Computed values

r²SCAN+rVV10 shifted to the HSE06 gap predicts that C8H10N8O2 in P21/c has a refractive index at 589 nm (at 30° from a) of 1.51, a refractive index at 589 nm (at 31° from c) of 2.00 and a refractive index at 589 nm (along b) of 2.15.
r²SCAN shifted to the HSE06 gap predicts that NaCa2HgF8 in Pmmm has a refractive index at 589 nm (along a) of 1.48, a refractive index at 589 nm (along b) of 2.50 and a refractive index at 589 nm (along c) of 0.96.
r²SCAN shifted to the HSE06 gap gives LiCaAl3N4 in I41/a a refractive index at 589 nm (across c) of 2.15 and a refractive index at 589 nm (along c) of 2.09.
r²SCAN+rVV10 shifted to the HSE06 gap gives ZnInAlTe4 in I-4 a refractive index at 589 nm (across c) of 3.34 and a refractive index at 589 nm (along c) of 3.18.
r²SCAN shifted to the HSE06 gap predicts that SrZnOTe in Cmc21 has a refractive index at 589 nm (along a) of 2.56, a refractive index at 589 nm (along b) of 2.36 and a refractive index at 589 nm (along c) of 2.36.
r²SCAN+U shifted to the HSE06 gap predicts that MgFeAlO4 in P4122 has a refractive index at 589 nm (across c) of 1.92 and a refractive index at 589 nm (along c) of 1.91.
r²SCAN+rVV10 shifted to the HSE06 gap gives Fr2NbBr4Cl2 in I4/mmm a refractive index at 589 nm (across c) of 1.98 and a refractive index at 589 nm (along c) of 1.95.
r²SCAN shifted to the HSE06 gap gives Na3Sc2RhO6 in C2/m a refractive index at 589 nm (perpendicular to the ab plane) of 1.91, a refractive index at 589 nm (along a) of 2.09 and a refractive index at 589 nm (along b) of 2.09.
r²SCAN+rVV10 shifted to the HSE06 gap gives C19H11Br2NO in P-1 a refractive index at 589 nm (at 30° from a) of 1.66, a refractive index at 589 nm (at 32° from b) of 2.07 and a refractive index at 589 nm (at 59° from c) of 2.18.
r²SCAN shifted to the HSE06 gap gives B6Sb in R-3m a refractive index at 589 nm (across c) of 2.88 and a refractive index at 589 nm (along c) of 3.02.
r²SCAN shifted to the HSE06 gap gives Ag2GaAlO4 in I-4 a refractive index at 589 nm (across c) of 2.04 and a refractive index at 589 nm (along c) of 2.03.
r²SCAN+rVV10 shifted to the HSE06 gap gives C7H7NO5S in P-1 a refractive index at 589 nm (at 22° from a) of 1.53, a refractive index at 589 nm (at 33° from b) of 1.92 and a refractive index at 589 nm (at 25° from c) of 1.94.
r²SCAN shifted to the HSE06 gap predicts that AgBi(CO3)2 in C2/c has a refractive index at 589 nm (along b) of 1.81, a refractive index at 589 nm (at 10° from c) of 1.91 and a refractive index at 589 nm (at 22° from a) of 1.99.
r²SCAN shifted to the HSE06 gap predicts that Rb2Na3ReO6 in C2/m has a refractive index at 589 nm (along b) of 2.02, a refractive index at 589 nm (at 49° from a) of 2.04 and a refractive index at 589 nm (at 24° from c) of 2.07.
r²SCAN+U shifted to the HSE06 gap predicts that UTiF7 in P21 has a refractive index at 589 nm (perpendicular to the ab plane) of 1.60, a refractive index at 589 nm (along b) of 1.75 and a refractive index at 589 nm (along a) of 1.78.
r²SCAN shifted to the HSE06 gap predicts that AgMnSe2 in Pm has a refractive index at 589 nm (at 41° from a) of 3.69, a refractive index at 589 nm (along b) of 4.14 and a refractive index at 589 nm (at 30° from c) of 3.57.